GGA-PBEsol predicts that orthorhombic In6YLa5 (space group Immm) (remark: without LO-TO splitting) has a maximum zone-center phonon frequency (no LO-TO splitting) of 152 cm-1.
MACE-MPA-0 (machine-learned potential) gives monoclinic YSrO (space group C2/m) (remark: without LO-TO splitting) a maximum zone-center phonon frequency (no LO-TO splitting) of 462 cm-1.
MACE-MPA-0 (machine-learned potential) gives monoclinic Ni2Co3O8 (space group C2/m) (remark: without LO-TO splitting) a maximum zone-center phonon frequency (no LO-TO splitting) of 573 cm-1.
EAM (force field) predicts that tetragonal CuCoTi6 (space group I4/mmm) (remark: without LO-TO splitting) has a maximum zone-center phonon frequency (no LO-TO splitting) of 280 cm-1.
GGA-PBEsol predicts that trigonal NiPt2Ru3 (space group P3m1) (remark: without LO-TO splitting) has a maximum zone-center phonon frequency (no LO-TO splitting) of 288 cm-1.
DFT-LDA gives GaSnTe (space group R-3m) (remark: without LO-TO splitting) a maximum zone-center phonon frequency (no LO-TO splitting) of 244 cm-1.
PET-MAD-S 1.6 (machine-learned potential) predicts that tetragonal GaIr2CaSi (space group P4/nmm) (remark: without LO-TO splitting) has a maximum zone-center phonon frequency (no LO-TO splitting) of 426 cm-1.
MEAM (force field) predicts that tetragonal Al5Fe3 (space group P4/mmm) (remark: without LO-TO splitting) has a maximum zone-center phonon frequency (no LO-TO splitting) of 328 cm-1.
PET-OMat-S (machine-learned potential) gives tetragonal Pt5Cr (space group P4/mmm) (remark: without LO-TO splitting) a maximum zone-center phonon frequency (no LO-TO splitting) of 259 cm-1.
GGA-PBEsol predicts that monoclinic Zn3CdSe2Te2 (space group Cm) (remark: without LO-TO splitting) has a maximum zone-center phonon frequency (no LO-TO splitting) of 210 cm-1.
PET-OMAD-S (machine-learned potential) gives Rh2PtIn (space group I4/mmm) (remark: without LO-TO splitting) a maximum zone-center phonon frequency (no LO-TO splitting) of 219 cm-1.
GGA-PBEsol predicts that tetragonal Al5Ag4 (space group I4/mmm) (remark: without LO-TO splitting) has a maximum zone-center phonon frequency (no LO-TO splitting) of 271 cm-1.
rigid-ion Morse (force field) predicts that monoclinic Sn2Mg2GeO8 (space group C2/m) (remark: without LO-TO splitting) has a maximum zone-center phonon frequency (no LO-TO splitting) of 811 cm-1.
GGA-PBEsol predicts that monoclinic PbCdAsP (space group Cc) (remark: without LO-TO splitting) has a maximum zone-center phonon frequency (no LO-TO splitting) of 291 cm-1.
PET-OMAD-S (machine-learned potential) predicts that tetragonal In2ZnPd2 (space group P4/mbm) (remark: doubtful: it relaxed to a cell whose proportions differ from the given one's by over 8%; without LO-TO splitting) has a maximum zone-center phonon frequency (no LO-TO splitting) of 211 cm-1.
GGA-PBEsol predicts that monoclinic Bi2Ge2O7 (space group C2/m) (remark: without LO-TO splitting) has a maximum zone-center phonon frequency (no LO-TO splitting) of 888 cm-1.
r²SCAN predicts that rhombohedral HgCaBr2 (space group R-3m) (remark: without LO-TO splitting) has a maximum zone-center phonon frequency (no LO-TO splitting) of 234 cm-1.
GGA-PBEsol gives hexagonal Sn2InLa6 (space group P-62m) (remark: without LO-TO splitting) a maximum zone-center phonon frequency (no LO-TO splitting) of 146 cm-1.
GGA-PBEsol predicts that hexagonal Sn3TiSr (space group P63/mmc) (remark: without LO-TO splitting) has a maximum zone-center phonon frequency (no LO-TO splitting) of 252 cm-1.
GGA-PBEsol gives tetragonal Al2CuAgTe4 (space group I-42m) (remark: without LO-TO splitting) a maximum zone-center phonon frequency (no LO-TO splitting) of 336 cm-1.
GGA-PBEsol gives orthorhombic Al3CuCoRh (space group Amm2) (remark: without LO-TO splitting) a maximum zone-center phonon frequency (no LO-TO splitting) of 359 cm-1.
SevenNet-l3i5 (machine-learned potential) predicts that CsRbHCl (space group R3m) (remark: without LO-TO splitting) has a maximum zone-center phonon frequency (no LO-TO splitting) of 564 cm-1.
PET-OMat-S (machine-learned potential) predicts that HfZrN (space group P3m1) (remark: without LO-TO splitting) has a maximum zone-center phonon frequency (no LO-TO splitting) of 478 cm-1.
SevenNet-0 (machine-learned potential) gives RbLiZnO2 (space group C2/m) (remark: without LO-TO splitting) a maximum zone-center phonon frequency (no LO-TO splitting) of 548 cm-1.